DFT results

With B2GP-PLYP-D3(BJ)//ωB97X-D3(BJ), we obtain for gaseous MoBr⁻ (septet, anion of: molybdenum monobromide) (remark: the quintet is spin-contaminated, so the true gap may differ much) an electronic energy of the S = 2 state relative to the S = 3 state of 0.27 eV.